DFT results

Q: What does GGA-PBEsol give for O at the Σ5 (001) twist grain boundary in fcc Rh (one solute atom per 0.72 nm²) (remark: only its sign in r2SCAN was checked against measurements)?
A: The free-surface minus interface segregation energy per solute atom (Rice-Wang, negative = embrittling), with the solute at its as-cleaved surface site is -1.90 eV.

Task: estimate the r²SCAN result for As substituting for Si at the Σ5 (310)[001] symmetric tilt grain boundary in fluorite NiSi2 (one solute atom per 0.92 nm²) (remark: not checked against measurements; the fracture surfaces are metastable; the cut leaves faces that lie above the crystal's plain ones).
Answer: free-surface minus interface segregation energy per solute atom (Rice-Wang, negative = embrittling), with the solute at its as-cleaved surface site -0.47 eV, W_sep(segregated) − W_sep(clean), as-cleaved solute position -0.08 J m-2 and free surface segregation energy E_seg (bulk NiSi2 substitutional reference, solute not moved from its as-cleaved site, exothermic negative) -1.12 eV

Q: What does RPBE give for substitutional S at the Ni site of the Σ5 (310)[001] symmetric tilt grain boundary in CsCl-type NiAl (one solute atom per 0.78 nm²) (remark: not checked against measurements)?
A: The ΔW_sep per solute atom (Rice-Wang), solute at the most stable site of either fracture surface, negative for embrittlement is -2.54 eV.

Q: What does r²SCAN give for Cu (fcc) sigma-3 (111)[1-10] symmetric tilt grain boundary containing B (one solute atom per 0.66 nm²) (remark: only its sign was checked against measurements)?
A: The free-surface minus interface segregation energy per solute atom (Rice-Wang, negative = embrittling), with the solute at its as-cleaved surface site is -0.37 eV and the W_sep(segregated) − W_sep(clean), as-cleaved solute position is -0.09 J m-2.

Q: What does GGA-PBEsol give for the bcc Mo Σ13 (510)[001] symmetric tilt grain boundary containing Pd (one solute atom per 0.76 nm²) (remark: only its sign in r2SCAN was checked against measurements)?
A: The ΔW_sep per solute atom (Rice-Wang), solute at the most stable site of either fracture surface, negative for embrittlement is -1.20 eV.

Q: What does r²SCAN give for H at the (20-21)[1-210] symmetric tilt grain boundary in hcp Ru (one solute atom per 0.72 nm²) (remark: only its sign was checked against measurements; the host has moments that may be an artifact)?
A: The ΔW_sep per solute atom (Rice-Wang), solute at the most stable site of either fracture surface, negative for embrittlement is -0.76 eV and the Δ(2γ_int), solute at its most stable site on either fracture surface is -0.17 J m-2.

Task: estimate the GGA-PBEsol result for phosphorus substituting for aluminum at the Σ9 (221)[1-10] symmetric tilt grain boundary in CsCl-type RuAl (one solute atom per 0.80 nm²) (remark: not checked against measurements).
Answer: ΔW_sep per solute atom (Rice-Wang), solute at the most stable site of either fracture surface, negative for embrittlement -0.15 eV

Task: estimate the r²SCAN result for P at the Mo(110)/TiN(111) coincidence interface with Ti-terminated TiN (one solute atom per 0.98 nm², matched at 14:13 surface cells, rotated by 0.8°, TiN strained by 0.2% and -2.7%) (remark: this method missed its lab check; an idealized interface, with no sites tried inside the TiN).
Answer: solute-induced change in the work of separation per solute atom in the Rice-Wang model, solute on the Mo side after fracture (negative = embrittling) -1.61 eV and solute-induced change in work of separation, with the solute on the Mo side after fracture -0.26 J m-2

Q: What does GGA-PBEsol give for Ti substituting for Rh at the Σ5 (310)[001] symmetric tilt grain boundary in CsCl-type RhAl (one solute atom per 0.84 nm²) (remark: not checked against measurements)?
A: The ΔW_sep per solute atom (Rice-Wang), solute at the most stable site of either fracture surface, negative for embrittlement is -0.24 eV.

Q: What does r²SCAN give for interstitial fluorine at the (112)/[1-10] symmetric tilt boundary in θ-phase CuAl2 (one solute atom per 0.83 nm²) (remark: not checked against measurements; the fracture surfaces are metastable)?
A: The ΔW_sep per solute atom (Rice-Wang), solute at the most stable site of either fracture surface, negative for embrittlement is -1.33 eV, the Δ(2γ_int), solute at its most stable site on either fracture surface is -0.26 J m-2 and the E_seg^FS (interstitial in bulk CuAl2 → lowest-energy site on either fracture surface, negative = bound) is -1.71 eV.

Task: estimate the r²SCAN result for Cu at the fcc Al Σ5 (310)[001] symmetric tilt GB (one solute atom per 1.01 nm²) (remark: only its sign was checked against measurements).
Answer: ΔW_sep per solute atom (Rice-Wang), solute at the most stable site of either fracture surface, negative for embrittlement 0.30 eV and Δ(2γ_int), solute at its most stable site on either fracture surface 0.05 J m-2

Q: What does RPBE give for Cl substituting for Ni at the (111) twin boundary in MnP-type NiSi (one solute atom per 1.14 nm²) (remark: not checked against measurements; the cut leaves faces that lie above the crystal's plain ones)?
A: The ΔW_sep per solute atom (Rice-Wang), solute at the most stable site of either fracture surface, negative for embrittlement is -4.84 eV.

Q: What does r²SCAN give for S substituting for Si at the coincidence interface of C54 TiSi2(001) with Ti-terminated TiN(111) (one solute atom per 1.38 nm², matched at 7:19 surface cells, rotated by 4.2°, TiN strained by -3.1% and -3.6%, with a the shortest axis and c the longest) (remark: this method missed its lab check; an idealized interface, with no sites tried inside the TiN; may not be fully relaxed; the host has moments that may be an artifact; the interface was relaxed in a higher electronic state; the conductor would break within itself first)?
A: The change in ideal work of separation per segregant atom, Rice-Wang thermodynamic model, segregant on the TiN fracture surface (negative if embrittling) is -1.58 eV and the solute-induced change in the work of separation per unit area, with the solute left on the TiN fracture surface is -0.18 J m-2.

Q: What does GGA-PBEsol give for F at the coincidence-site interface formed by joining Rh(111) to Ti(0001) (one solute atom per 1.00 nm², matched at 16:13 surface cells, rotated by 13.9°, Ti strained by 1.6% and 1.6%) (remark: the same calculation in r2SCAN missed its lab check; an idealized interface, with no sites tried inside the Ti; a lower structure may exist; the conductor would break within itself first)?
A: The solute-induced change in the work of separation per solute atom in the Rice-Wang model, solute on the Ti side after fracture (negative = embrittling) is -2.33 eV.

Q: What does GGA-PBEsol give for grain-boundary F in bcc W, S3 (111)[1-10] symmetric tilt boundary (one solute atom per 0.70 nm²) (remark: only its sign in r2SCAN was checked against measurements)?
A: The ΔW_sep per solute atom (Rice-Wang), solute at the most stable site of either fracture surface, negative for embrittlement is -3.83 eV.

Task: estimate the RPBE result for Ag at the Mo(110)/α-Al2O3(0001) coincidence interface with Al-terminated α-Al2O3 (one solute atom per 0.77 nm², matched at 11:4 surface cells, rotated by 7.1°, Al2O3 strained by 2.4% and -3.9%) (remark: the same calculation in r2SCAN missed its lab check; an idealized interface, with no sites tried inside the Al2O3; the cell's two interfaces act on each other across the thin layer).
Answer: solute-induced change in the work of separation per solute atom in the Rice-Wang model, solute on the Mo side after fracture (negative = embrittling) -1.48 eV

Task: estimate the RPBE result for C at the coincidence interface of Rh(111) with bcc Ta(110) (one solute atom per 0.75 nm², matched at 6:5 surface cells, rotated by 19.5°, Ta strained by -0.4% and -2.4%) (remark: the same calculation in r2SCAN missed its lab check; an idealized interface, with no sites tried inside the Ta; the conductor would break within itself first).
Answer: solute-induced change in the work of separation per solute atom in the Rice-Wang model, solute on the Rh side after fracture (negative = embrittling) 0.24 eV

Task: estimate the RPBE result for Ag solute atom at the [1-10]-axis Σ11 symmetric tilt CSL boundary on the (113) plane of fcc Ir (one solute atom per 0.86 nm²) (remark: only its sign in r2SCAN was checked against measurements).
Answer: ΔW_sep per solute atom (Rice-Wang), solute at the most stable site of either fracture surface, negative for embrittlement -1.69 eV

Q: What does r²SCAN give for B substituting for Si at the Σ9 (221)[1-10] symmetric tilt grain boundary in fluorite CoSi2 (one solute atom per 1.27 nm²) (remark: not checked against measurements)?
A: The ΔW_sep per solute atom (Rice-Wang), solute at the most stable site of either fracture surface, negative for embrittlement is 0.16 eV, the Δ(2γ_int), solute at its most stable site on either fracture surface is 0.02 J m-2 and the surface segregation energy from a substitutional site in bulk CoSi2, solute at its most stable site on either fracture surface (negative if bound) is -1.01 eV.

Q: What does RPBE+D4 give for Cl substituting for Si at the coincidence interface of Si-terminated CoSi2(111) with two sheets of graphene (one solute atom per 1.10 nm², matched at 3:7 surface cells, rotated by 10.9°, graphene strained by 0.1% and 0.1%) (remark: the same calculation in r2SCAN missed its lab check; an idealized interface, with no sites tried inside the graphene)?
A: The change in ideal work of separation per segregant atom, Rice-Wang thermodynamic model, segregant on the CoSi2 fracture surface (negative if embrittling) is -0.18 eV.

Q: What does GGA-PBEsol give for Ru_Sc at the Σ5 (310)[001] STGB in L1₂ Al3Sc (one solute atom per 1.06 nm²) (remark: not checked against measurements)?
A: The ΔW_sep per solute atom (Rice-Wang), solute at the most stable site of either fracture surface, negative for embrittlement is -0.30 eV.

Q: What does RPBE give for Co segregated at the Σ5 (210)[001] symmetric tilt grain boundary in bcc Nb (one solute atom per 0.98 nm²) (remark: only its sign in r2SCAN was checked against measurements; the two sides sheared, so it depends on the coverage)?
A: The free-surface minus interface segregation energy per solute atom (Rice-Wang, negative = embrittling), with the solute at its as-cleaved surface site is 0.60 eV.

Q: What does GGA-PBEsol give for S at the coincidence interface of Rh(111) with N-terminated TiN(111) (one solute atom per 1.00 nm², matched at 16:13 surface cells, rotated by 13.9°, TiN strained by -0.4% and -0.4%) (remark: the same calculation in r2SCAN missed its lab check; an idealized interface, with no sites tried inside the TiN)?
A: The solute-induced change in the work of separation per solute atom in the Rice-Wang model, solute on the Rh side after fracture (negative = embrittling) is -2.51 eV.

Q: What does r²SCAN give for P substituting for Al at the coincidence interface of RuAl(110) with Ti-terminated TiN(111) (one solute atom per 1.64 nm², matched at 13:21 surface cells, rotated by 11.3°, TiN strained by 1.7% and -1.2%) (remark: this method missed its lab check; an idealized interface, with no sites tried inside the TiN; the conductor would break within itself first)?
A: The change in ideal work of separation per segregant atom, Rice-Wang thermodynamic model, segregant on the TiN fracture surface (negative if embrittling) is 1.79 eV and the solute-induced change in the work of separation per unit area, with the solute left on the TiN fracture surface is 0.18 J m-2.